Calculated properties

polar orthorhombic (Pca21) ZrO2 with Sn on 6.25% of the cation sites, (001) film at 0% biaxial strain, one quasi-random Zr30Sn2O64 cell, lowest unconstrained path found for polarization reversal in 32 formula units by HSE06 on r2SCAN+rVV10 geometries (remark: not checked against measurements) → ferroelectric switching energy barrier 31.4 meV per formula unit
bixbyite In2O3 in Ia-3, Os on In's site, on the In site with 6 O neighbours at a mean 2.18 Å, net spin 2 μB at charge +3 and 3 μB at charge +2, in a metastable form at charge +3 by hybrid DFT (HSE06) (remark: the carrier changes its orbital on the way; the host also self-traps holes; such barriers missed their lab check, and real ones can be far lower) → hole capture barrier Eb (classical, CCD, initial charge state q = +2) 0.08 eV, Marcus barrier for valence-band hole capture by the +2 charge state 0.08 eV
beta-gallium oxide in No. 12, Li_Ga–Ti_Ga center, charge +1, spin 1, on the Ga site with 4 O at a mean 1.84 Å and the Ga site with 6 O at a mean 2.00 Å, about C1 symmetry, nucleus: O with 2 Ga at 1.89 to 2.01 Å and 1 Li at 1.93 Å, with the most spin by hybrid DFT (HSE06) → p contribution to the site's PAW-sphere spin magnetisation 0.666 electrons
In2SSe2 quintuple layer of α-In2Se3 type (Se-In-S-In-Se from the top), in a form with sixfold metals and the middle anion centred (AbCaB), on the polar form's lattice by DFT (LDA) (remark: not checked against measurements) → energy relative to the polar form 133.60 meV per 5-atom cell